Computed values

| compound | space group | system | observed | method | remark | result |
|---|---|---|---|---|---|---|
| YRh₂P₂ | P4/nmm | - | - | DFT-LDA | - | E_form -1.2 eV per atom |
| Zn₃SiO₂F₆ | P3̄m1 | - | - | HSE06+BSE | - | E_b^exc of the direct-exciton ground state 1.210 eV; refractive index at λ = 589 nm from the Bethe–Salpeter equation 1.654 |
| CaNi4Sb2 | R-3m | - | - | HSE06 hybrid DFT | - | E_form -0.4 eV per atom |
| W₃Co₂Cu₃ | P6̄2m | - | - | DFT (PBEsol) | - | DOS within ~0.2 eV of E_F 0.959 states/eV per atom |
| TiZr3S4Se4 | P3m1 | +1% uniaxial strain along [1-100], other dimensions held | - | r²SCAN+D3(BJ) | - | E_strained − E_unstrained 0.857 meV per atom; uniaxial stress σ (positive in tension) 1.289 GPa |
| ScFeC₂ | Amm2 | on the lattice of ErFeC2 | - | SevenNet-0 (machine-learned potential) | - | compression modulus 108 GPa |
| Cd₃Se₂Te | P2/m | - | - | r2SCAN meta-GGA | - | E_form -0.5 eV per atom |
| ScAuAg | I4mm | - | - | DFT-LDA | - | DOS within ~0.2 eV of E_F 0.361 states/eV per atom; ⟨v_F⟩ 5.499 10⁵ m/s; modulus of rigidity (Hill average) 55.46 GPa; modulus of elasticity (Hill average) 147.2 GPa; elastic stiffness c11 174.4 GPa; elastic stiffness c12 141.0 GPa |
| La₂FeHgO₆ | R3̄ | on the lattice of La2FeZnO6 | - | r2SCAN meta-GGA | - | avg. NN distance r_NN 1.970 Å; average distance from the Hg site to its 6 nearest neighbors 2.192 Å |
| Co₂NiPd | P2₁/m | - | - | vdW-DF-C09 | doubtful: it includes the strain energy of another functional's geometry | E_form 0.1 eV per atom |
| Ni2TeSe3 | R-3m | - | - | DFT-LDA | - | calculated VBM–CBM gap 0.0 eV |
| Sr₂RhMnN | P4/mmm | - | - | DFT (PBEsol) | - | elastic stiffness c13 36.07 GPa; elastic stiffness c33 275.6 GPa; elastic stiffness c44 33.94 GPa; highest spin moment of any atom 3.982 μ_B; Poisson's ratio (Hill) 0.278; speed of sound (longitudinal, polycrystalline) 4.554 km s⁻¹ |
| HfFe₂Sn₃ | Cmmm | - | - | PET-OMat-S (machine-learned potential) | - | average volume per atom 20 Å^3/atom |
| orthorhombic KCNS | - | - | formation enthalpy = -200.2 kJ/mol (298 K) | DFT (PBEsol) | - | E_form -0.4 eV per atom |
| Rb₂MgCl₂Br₂ | I4/mmm | - | - | SevenNet-l3i5 (machine-learned potential) | - | compression modulus 17 GPa |
| GePtS3Se | Pm | - | - | r2SCAN meta-GGA | - | calculated E_g^dir 1.334 eV |